Crystal & Symmetry & System & Functional & Remark & Result \\
\hline
monoclinic HfO$_{2}$ & - & Se$_{\mathrm{O}}$ defect, O site with 3 Hf ligands, mean bond length 2.08 Å, net spin moment 0 μB when the charge is +2 and 1 μB when it is +1 & DD-r2SCAN & it has rearranged away from the named sites; a lower electronic state was found; one charge is never the lowest (negative U); such values missed their lab check & full width at half maximum of the emission band at 0 K for electron capture at charge +2 0.61 eV \\
ZnInGaO4 & R3m & Au on Ga's site, ordered model, neutral, 1e20 defects/cm³ & r2SCAN + T-matrix and Boltzmann transport & this method missed its lab check; the real, disordered material conducts heat much less well & ⟨τ$_{ph}$-def⁻¹⟩ at 0.5 THz (IFC perturbation only) 0.017 ns⁻¹; ⟨τ$_{ph}$-def⁻¹⟩ at 1 THz (IFC perturbation only) 0.25 ns⁻¹; ⟨τ$_{ph}$-def⁻¹⟩ at 1.5 THz (IFC perturbation only) 1.4 ns⁻¹; ⟨τ$_{ph}$-def⁻¹⟩ at 2 THz (IFC perturbation only) 9.2 ns⁻¹; ⟨τ$_{ph}$-def⁻¹⟩ at 3 THz (IFC perturbation only) 56 ns⁻¹; ⟨τ$_{ph}$-def⁻¹⟩ at 4 THz (IFC perturbation only) 49 ns⁻¹ \\
amorphous indium gallium zinc oxide with an atomic ratio of In:Ga:Zn = 1:4:1 & - & Ga atom (neighbours O at 1.81, 1.86, 1.87 and 2.00 Å; nearest metal Ga at 2.88 Å; 2.45 Å from the defect) at an O vacancy (charge +2; the missing O was bonded to 1 In and 2 Ga; nearest metals Ga at 2.4 Å, In at 2.5 Å, Ga at 2.9 Å, Ga at 2.9 Å and Ga at 3.3 Å) & HSE06 ΔSCF on r2SCAN geometries & not checked against measurements; a learned potential made the glass; without the cell's charged background, about 0.2 eV higher per unit of positive charge & Ga 2p core-level binding energy shift relative to the Ga average in the defect-free film 0.96 eV \\
amorphous indium gallium zinc oxide with an atomic ratio of In:Ga:Zn = 1:2:1 & - & Zn atom (neighbours O at 1.99, 2.05, 2.06 and 2.08 Å; H at 1.60 Å; nearest metal Ga at 2.79 Å; 1.6 Å from the defect) at interstitial H (charge 0; as H on metal; nearest metals Zn at 1.6 Å, Ga at 2.6 Å, Zn at 3.2 Å, Ga at 3.4 Å and In at 3.4 Å) & LAK on r2SCAN geometries & a learned potential made the glass; the structure isn't a minimum in HSE06; this form is never the stable one in HSE06 & local s spin magnetization inside the PAW sphere -0.009 electrons; p component of the local spin magnetization in the PAW sphere 0.022 electrons; on-site d spin population (PAW sphere) 0.111 electrons \\
amorphous indium gallium zinc oxide with an atomic ratio of In:Ga:Zn = 2:1:1 & - & O atom (neighbours Zn at 2.00 Å (which has 3 O), In at 2.06 Å (5 O), In at 2.11 Å (5 O); 2.92 Å from the defect) at an O vacancy (charge 0; the missing O was bonded to 3 In and 1 Zn; nearest metals Zn at 1.8 Å, In at 1.9 Å, In at 2.1 Å, In at 2.2 Å and In at 3.6 Å), 1 eV line broadening, absolute energy scale set by the measured peak of ZnO & r2SCAN with a full core hole & not checked against measurements; a learned potential made the glass; includes a lasting rearrangement of the glass & O K-edge XAS peak cross-section (1st of 5 peaks) 0.73 Mb; σ$_{peak}$ (O K-edge, 2nd of 5 peaks) 0.68 Mb; photoabsorption cross-section σ at the 3rd of 5 O K-edge peaks 0.73 Mb; absolute height of the 4th of 5 oxygen K-edge XAS peaks 0.43 Mb; absolute height of the 5th of 5 oxygen K-edge XAS peaks 0.48 Mb \\
non-crystalline SiO$_{2}$ with 4.1 surface OH groups per square nanometer & - & reaction O-[C3H9Si]* + WCl5 → O-WCl4* + [C3H9Si]Cl at a full inhibitor layer of (dimethylamino)trimethylsilane (bound by SiMe3(NMe2) + H* → SiC3H9* + C2H7N; 2.8 per nm²), 1.45 nm² slab cell, gas phase at 10 Pa & transition-state theory on r2SCAN+rVV10 & not checked against measurements; one patch of a glass that a learned potential made; the slab has a lower form; with estimated vibrations & log10 of the net turnover frequency in s⁻¹ at 250 °C, neglecting competing reactions -14.2; log10 of the net turnover frequency in s⁻¹ at 400 °C, neglecting competing reactions -11.1; log10 of the net turnover frequency in s⁻¹ at 550 °C, neglecting competing reactions -9.1 \\
gas-phase dissociation SiCpCl → SiCp + Cl & - & - & CCSD(T)//ωB97X-D3(BJ) & not checked against measurements & bond dissociation energy (BDE) at 0 K 4.48 eV \\
O adatom on Rh(111) at an initial EtCp coverage of 1.9 nm⁻² & - & slab area 1.57 × 10⁻¹⁴ cm² per cell & RPBE//rev-vdW-DF2 & the same calculation in rev-vdW-DF2 missed its lab check on clean surfaces; the clean surface's cell may differ in width & shift in adsorption energy vs. the clean surface (positive if weaker) -0.13 eV \\
bare (0001)-oriented ruthenium surface & - & S atom (in F3S; bonded to 3 F, and to Ru of the surface) of reacted SF6 (split into F3S (on Ru) and 3 × F (on Ru)), 0.99 nm⁻² coverage & RPBE ΔSCF on r2SCAN+rVV10 geometries & not checked against measurements; other products may be lower & work-function-corrected S 2p3/2 binding energy shift vs. S with 6 bonded F neighbours in SF$_{6}$ vapour (Φ of the adsorbate-free surface added) -7.70 eV \\
inward migration of atomic hydrogen at the (111) surface of copper & - & 2.0 H/nm², most stable subsurface site at depth ≤ 2.15 Å → most stable site at depth 2.15–4.3 Å, no tunneling correction & RPBE + harmonic transition-state theory on rescaled rev-vdW-DF2 geometries and vibrations & - & common logarithm of the first-order rate constant (s⁻¹) at 200 °C 8.9; common logarithm of the first-order rate constant (s⁻¹) at 300 °C 9.6; common logarithm of the first-order rate constant (s⁻¹) at 400 °C 10.1 \\
glassy Zr$_{2}$Al$_{2}$O$_{7}$ & - & reaction Zr-O + HF → Zr-F + H-O of one molecule with one Zr-O bond, at a representative 2.38 Å Zr–O bond, with the attacked Zr coordinated by 7 O, and the leaving O by 1 Al and 3 Zr at 87°, 90° and 129° to that bond & PBE0-D3(BJ) on r2SCAN+rVV10 geometries & a learned potential made the glass & calculated E$_{g}$(Γ) before the molecule arrives 5.81 eV \\
W (110), bare & - & inhibitor layer of trimethoxy(propyl)silane (bound by Si(nPr)(OMe)3 → SiC5H13O2* + CH2O* + ½ H2), 1.48 nm² of surface per supercell & RPBE//r2SCAN+rVV10 & r2SCAN+rVV10 missed its lab check on layers' densities and losses; its electronic state is in doubt & reaction energy per added molecule from 1.3 to 2 per nm² 2.10 eV; reaction energy per added molecule from 2 to 2.7 per nm² 4.05 eV \\
amorphous Al$_{2}$O$_{3}$ film on amorphous InGaZn$_{4}$O$_{7}$ & - & Zn atom (bonded to 4 O at 1.90 to 2.16 Å and 1 Zn at 2.69 Å; 4.4 Å from the defect's centre; 4.4 Å into the amorphous InGaZn4O7 from the interface) at C on O's site with added H (charge +4; spin moment 1 μB; 1.6 Å into the amorphous InGaZn4O7 from the interface) in a stack & HSE06 ΔSCF & atoms' shifts narrowly missed their lab check; one small model of the interface; the mean of any spin-split line; includes a wider rearrangement of the stack; a lower structure may be missing & Zn 2p BE shift vs. the same atom without the defect 1.38 eV \\
β-Si$_{3}$N$_{4}$(0001) surface with 6.0 NH$_{2}$ and 6.0 NH groups per nm² & - & etch step (*N)2SiF2 + NH3(g) → (*N)SiF2(NH2) + *NH (NH3 breaking the Si-N back bond; once the site has reacted with 1 HF; the site also has a dative bond to *NH2), periodic surface cell, 1.50 nm² in area & transition-state theory on HSE06-D3(BJ)//r2SCAN+rVV10 & r2SCAN+rVV10 missed its lab check on barriers & log10 r (r in s⁻¹ per free site) from the gas phase at 1 Torr, 25 °C -17.2; log10 r (r in s⁻¹ per free site) from the gas phase at 1 Torr, 250 °C -9.2; log10 r (r in s⁻¹ per free site) from the gas phase at 1 Torr, 600 °C -4.8; log10 of the first-order rate constant in s⁻¹ for reaction of the adsorbed reactant at 25 °C -13.6; log10 of the first-order rate constant in s⁻¹ for reaction of the adsorbed reactant at 250 °C -3.0; log10 of the first-order rate constant in s⁻¹ for reaction of the adsorbed reactant at 600 °C 2.6 \\
hydrogen-passivated Ge(100)-2×1 surface with one hydrogen atom on each dimer atom & - & etch step (*Ge)2(*GeH)GeH + HF(g) + H2O(g) → (*Ge)(*GeH)GeHF + *GeH + H2O(g) (HF breaking the Ge-Ge back bond, with H2O as the proton's relay), simulation box with 1.28 nm² in-plane area & transition-state theory on HSE06-D3(BJ)//r2SCAN+rVV10 & r2SCAN+rVV10 missed its lab check on barriers & base-10 logarithm of the first-order rate constant in s⁻¹ for reaction of the adsorbed reactant at 25 °C -19.1; base-10 logarithm of the first-order rate constant in s⁻¹ for reaction of the adsorbed reactant at 250 °C -5.8; base-10 logarithm of the first-order rate constant in s⁻¹ for reaction of the adsorbed reactant at 600 °C 1.2 \\
gaseous MoO(NMe2)⁺ & - & triplet, cation of: (dimethylamido)oxomolybdenum & ωB97X-D3(BJ) & - & ZPE correction 2.322 eV \\